crystal & symmetry & theory & remark & ω_max(Γ) [1/cm] \\
\hline
CoNiAl₆ & R3m & EAM (force field) & without LO-TO splitting & 302 \\